Calculated properties

## orthorhombic germanium(II) sulfide in Pnma, uniaxial strain ε = -1.6% along [001]
r²SCAN+rVV10 results
longest distance from S to its first shell of neighbours: 2.436 Å
mean transverse strain: 0.349 %

## orthorhombic ordered Cd0.4Zn0.6S0.6Se0.4 in Imm2, biaxial ε∥ = +3%, (010) plane
DFT (r2SCAN) results
longest distance from S to its first shell of neighbours: 2.572 Å
strain normal to the (010) plane: -2.294 %

## SbS2 in C2/m, -0.5% biaxial strain in the (001) plane
r²SCAN+D3(BJ) results
longest distance from S to its first shell of neighbours: 2.715 Å
strain normal to the (001) plane: 0.252 %

## monoclinic copper germanium sulphide in Cc, biaxial ε∥ = +1.5%, (010) plane
DFT (r2SCAN) results
longest distance from S to its first shell of neighbours: 2.380 Å
strain normal to the (010) plane: -1.043 %

## triclinic InPS3Se in P1, uniaxial strain ε = +1.5% along [001]
DFT (r2SCAN) results
longest distance from S to its first shell of neighbours: 2.053 Å
mean transverse strain: -0.380 %

## monoclinic Cs2Cd2SSe2 in C2/m, biaxial ε∥ = +2%, (100) plane
hybrid DFT (HSE06) results
longest distance from S to its first shell of neighbours: 2.492 Å
strain normal to the (100) plane: -1.502 %

## S in Cmme, at 1 GPa
HSE06+D3 results
longest distance from S to its first shell of neighbours: 1.859 Å
change in volume: -9.986 %

## monoclinic ordered CdS0.25Se0.75 in Pm, biaxial ε∥ = -0.8%, (001) plane
hybrid DFT (HSE06) results
longest distance from S to its first shell of neighbours: 2.570 Å
strain normal to the (001) plane: 0.848 %

## orthorhombic gallium monosulfide in Pnnm, uniaxial strain ε = -1% along [100]
DFT (r2SCAN) results
longest distance from S to its first shell of neighbours: 2.333 Å
mean transverse strain: 0.263 %

## monoclinic Cs2SrMg2S4 in C2/m, biaxial ε∥ = +0.8%, (001) plane
hybrid DFT (HSE06) results
longest distance from S to its first shell of neighbours: 2.517 Å
strain normal to the (001) plane: -0.425 %

## wurtz-stannite MgCu2SiS4, biaxial ε∥ = -3.6%, (010) plane
DFT (r2SCAN) results
longest distance from S to its first shell of neighbours: 2.429 Å
strain normal to the (010) plane: 3.766 %

## monoclinic ordered Al2Se1.5S1.5 in Cm, uniaxial strain ε = +1% along [001]
r²SCAN+D3(BJ) results
longest distance from S to its first shell of neighbours: 2.373 Å
mean transverse strain: -0.243 %

## orthorhombic Rb2PdS2 in Immm, uniaxial strain ε = +0.5% along [100]
DFT (r2SCAN) results
longest distance from S to its first shell of neighbours: 2.394 Å
mean transverse strain: -0.129 %

## triclinic ordered PbHg2Se1.5S1.5 in P1
DFT (r2SCAN) results
longest distance from S to its first shell of neighbours: 3.042 Å

## orthorhombic CdPb2S3 in Immm, biaxial ε∥ = -1.6%, (001) plane
DFT (r2SCAN) results
longest distance from S to its first shell of neighbours: 3.062 Å
strain normal to the (001) plane: 1.305 %

## orthorhombic RhGaS in Pmn2_1
hybrid DFT (HSE06) results
remark: doubtful: two programs disagree under PBEsol
longest distance from S to its first shell of neighbours: 2.493 Å